DFT results

[GGA-PBEsol] Ga3P2As in P3m1, Si substituting for P (site 2 of 2), 1 in 8: substitution energy = 1.57 eV
[r²SCAN] GeBiSbTe₄ in R3m, no. 160, selenium-on-tellurium substitution (next to 3 Bi), 1 in 16 (remark: doubtful: it includes the strain energy of another functional's geometry): substitution energy = -0.21 eV
[GGA-PBEsol] SnGeSi6 in P-42m, In substituting for Sn, 1 in 4: substitution energy = 0.68 eV
[r²SCAN] TiSiC2 in P3m1, Sb substituting for Si (site 1 of 2), 1 in 8 (remark: doubtful): substitution energy = 2.65 eV
[PET-MAD-S 1.6 (machine-learned potential)] rock-salt NbC, molybdenum-on-niobium substitution, 1 in 16: substitution energy = 1.56 eV
[GGA-PBE] MoSiC₂ in P3m1, no. 156, iron-on-molybdenum substitution (site 1 of 2), 1 in 8 (remark: doubtful: it includes the strain energy of another functional's geometry): substitution energy = 0.51 eV
[GGA-PBE] GeSi5N8 in I-4, Ga substituting for Si (site 2 of 2), 1 in 10: substitution energy = 2.65 eV
[GGA-PBEsol] WMoAl10 in P312, Si substituting for Al (site 4 of 5), 1 in 40: substitution energy = 0.06 eV
[LDA] Ag₅Zn₈ in I-43m, no. 217, aluminum-on-zinc substitution (12-fold site), 1 in 16 (remark: doubtful: it includes the strain energy of another functional's geometry): substitution energy = -0.21 eV
[GGA-PBE] GeSi₅C₆ in P3m1, no. 156, boron-on-carbon substitution (site 6 of 6), 1 in 24: substitution energy = 1.59 eV
[GGA-PBEsol] SnSi₂ in Cm, no. 8, gallium-on-tin substitution (site 3 of 4), 1 in 12: substitution energy = -0.16 eV
[GGA-PBE] NbAs in I4₁md, no. 109, hafnium-on-niobium substitution, 1 in 18 (remark: doubtful: it includes the strain energy of another functional's geometry): substitution energy = -0.50 eV